1. Zr₅GaGe₃ in P6₃/mcm: r2SCAN (remark: metallic, and in good metals electrons carry most of the heat) ratio of bulk modulus to shear modulus 1.58, speed of longitudinal sound waves 5.72 km/s, transverse speed of sound 3.35 km/s, average elastic wave velocity vm 3.71 km/s, TD 414 K, amorphous limit of the lattice thermal conductivity 0.97 W/m·K
2. BaSc2Bi2O in P4/mmm: r2SCAN+rVV10 total DOS at the Fermi energy calculated with SOC 0.15 per eV per atom
3. ZrRhPtCu in Pmmm: r2SCAN NN Pt–Cu separation 2.71 angstrom, NN Zr–Rh separation 2.71 angstrom
4. CH₃NH₃SnBr₃ in Pm: r2SCAN+rVV10 calculated spin-orbit-corrected direct band-gap energy 0.74 eV
5. IrPdSi₂ in Pmc2₁: r2SCAN ρ × λ (worst axis) 52.7 ×10⁻¹⁶ Ω m²
6. NaCuH₃ in P1̄: r2SCAN ΔHf -0.09 eV per atom
7. RbCoTiSe₃ in P2₁/m: r2SCAN DOS effective mass md* of the conduction band 2.0 mₑ, effective density of states for electrons at T = 300 K 6.9e+19 cm⁻³, ΔE to next CB (same spin) 0.06 eV, hole mass 2.4 mₑ, hole density-of-states effective mass 5.6 mₑ, hole effective density of states (Nv) at 300 K 3.3e+20 cm⁻³
8. Au5Sb in P4/mmm: r2SCAN zz component of the Sb electric-field-gradient tensor in its principal axis system -8.03 ×10²¹ V/m², Sb quadrupolar asymmetry parameter ηQ 0.00, magnitude of CQ(Sb) 105 MHz, highest nuclear quadrupole resonance frequency of antimony 31.6 MHz
9. Rb₂Li₂CeTe₄ in C2/m: r2SCAN+rVV10 calculated smallest direct band-gap energy Eg,dir 0.75 eV, bandgap calculated with spin–orbit coupling (SOC) 0.57 eV
10. AgCuF₅ in C2/m: r2SCAN+U+rVV10 zz component of the Ag electric-field-gradient tensor in its principal axis system -11.0 ×10²¹ V/m², Ag quadrupolar asymmetry parameter ηQ 0.27
11. In₃Sn in C2/m: r2SCAN n(In 5s) per atom summed over filled states 1.3, centroid of the occupied In 5s PDOS (EF = 0) -4.48 eV, n(In 5p) per atom summed over filled states 1.7, centroid of the occupied In 5p PDOS (EF = 0) -3.77 eV, n(Sn 5s) per atom summed over filled states 1.6, centroid of the occupied Sn 5s PDOS (EF = 0) -6.44 eV
12. Zr₂CoNi in Amm2: r2SCAN G 31.1 GPa, Young's modulus (Y) 86.8 GPa, lateral contraction ratio ν 0.40, volumetric mass density 7.60 g/cc, bulk modulus (K) 137 GPa, universal anisotropy factor AU 5.4
13. RbTbSe2 in R-3m: r2SCAN+rVV10 effective hole mass parallel to the ab plane 0.50 mₑ, m*h,∥c 3.4 mₑ
14. KUSe₃S in P2₁/m: HSE06 calculated band gap Eg 1.62 eV
15. YCo₂Zn₄ in I4/mmm: r2SCAN slope of ln(magnetic moment) vs. ln(volume) 0.80, bulk modulus (K) 112 GPa
16. LaFeSn₃ in I4mm: r2SCAN real relative permittivity (n² − k²) at 633 nm 2.1, imaginary part of the dielectric function at 633 nm 23
17. potassium pentachloronitrosylruthenate(II) in Pnma: r2SCAN n(K 3p) per atom summed over filled states 6.0, occupied K 3p band center relative to the valence band maximum -12.49 eV, n(Ru 4d) per atom summed over filled states 6.3, occupied Ru 4d band center relative to the valence band maximum -2.67 eV, n(O 2p) per atom summed over filled states 3.9, occupied O 2p band center relative to the valence band maximum -7.19 eV
18. TlCaLaBr₆ in P3̄1c: r2SCAN+rVV10 n(Br 4p) per atom summed over filled states 5.5, occupied Br 4p band center relative to the valence band maximum -1.69 eV
19. Ce₄RuAt₅ in C2/m, 99Ru Mössbauer spectroscopy: r2SCAN+rVV10 ruthenium isomer shift referenced to metallic ruthenium 0.57 mm/s, Ru quadrupole coupling constant 1.10 mm/s, zz component of the Ru electric-field-gradient tensor in its principal axis system 14.2 ×10²¹ V/m², Ru quadrupolar asymmetry parameter ηQ 0.31
20. Cu₅Ga in R32: r2SCAN density of states at the Fermi level 0.28 per eV per atom
21. CdHClF₂ in P2₁/m: HSE06 calculated smallest direct band-gap energy Eg,dir 4.28 eV, bandgap calculated with spin–orbit coupling (SOC) 4.07 eV
22. Zr₄Fe₂In₅ in P2/m: r2SCAN magnetic moment per atom 0.17 μB/atom
23. C₁₅H₁₃ClNO₂PSe in P1̄: r2SCAN+rVV10 effective electron mass at 16° to the a direction 5.6 mₑ, effective electron mass at 17° to the b* axis 8.6 mₑ
24. Mg₂(PO₄)(OH)·3H₂O in P2₁/c: r2SCAN DOS effective mass md* of the conduction band 0.49 mₑ, effective density of states for electrons at T = 300 K 8.6e+18 cm⁻³, ΔE to next CB 0.92 eV, hole mass 12 mₑ, hole density-of-states effective mass 9.6 mₑ, hole effective density of states (Nv) at 300 K 7.5e+20 cm⁻³